Simulation summary

We ran r2SCAN+rVV10 on a single Co adatom on Ta(110) with Zr in a quarter of its top layer (remark: not checked against measurements; functionals disagree on its spin; the slab's magnetism may be an artefact; the added element's arrangement is assumed) and found that its activation energy for adatom hopping along the easiest direction is 1.014 eV.

We ran PBEsol on a single Ag adatom on Ir(111) under 3% of biaxial tension (remark: not checked against measurements) and found that its activation energy for adatom hopping along the easiest direction is 0.130 eV.

We ran r2SCAN+rVV10 on a lone F ad-atom on W(211) (remark: this method missed its lab check on barriers; the program warned about an electronic state; the slab's magnetism may be an artefact) and found that its activation energy for adatom hopping along the easiest direction is 0.356 eV and its surface migration energy by the hopping mechanism, second easiest direction is 1.576 eV.

When the Cl adatom on single-layer 1T-HfS$_{2}$ is calculated with r2SCAN+rVV10 (remark: this method missed its lab check on barriers), the activation energy for adatom hopping along the easiest direction is 0.191 eV.

When a lone Zn adatom on the bare (010) face of NiSi (space group No. 62 in the Pnma setting, b shortest) is calculated with RPBE (remark: the same calculation in r2SCAN+rVV10 missed its lab check on barriers; probably depends on the cell's size; the thin slab distorts; the surface is metastable, as it has a lower form), the activation energy for adatom hopping along the easiest direction is 0.266 eV and the surface migration energy by the hopping mechanism, second easiest direction is 0.847 eV.

When a single Y adatom on a WSe$_{2}$ monolayer is calculated with r2SCAN+rVV10 (remark: this method missed its lab check on barriers), the activation energy for adatom hopping along the easiest direction is 0.515 eV.

We ran PBEsol on a single C adatom on monolayer 1T-ZrS2 (remark: the same calculation in r2SCAN+rVV10 missed its lab check on barriers; the adatom is metastable, as it's lower once it enters or rearranges the surface; it may sink or react before it hops) and found that its activation energy for adatom hopping along the easiest direction is 0.713 eV.

We ran RPBE on a single Bi adatom on Cu(110) (remark: the same calculation in r2SCAN+rVV10 missed its lab check on barriers) and found that its activation energy for adatom hopping along the easiest direction is 0.263 eV and its surface migration energy by the hopping mechanism, second easiest direction is 1.168 eV.

We ran PBEsol on a single Co adatom on one layer of pseudomorphic Re on Ru(0001) (remark: not checked against measurements; the added element's arrangement is assumed) and found that its activation energy for adatom hopping along the easiest direction is 0.340 eV.